## bilayer of GaSe-type Ga2SSe (S-Ga-Ga-Se from the bottom) on H-MoTe2 midway between AbA BaaB and AbA CbbC stacking, sites lettered from the bottom, anions in capitals, strained to a common lattice
optB86b-vdW results
remark: not checked against measurements; sensitive to the choice of valence shells
energy relative to AbA BaaB stacking: 18.99 meV per unit cell
interlayer spacing d (between the facing atomic planes): 3.423 Å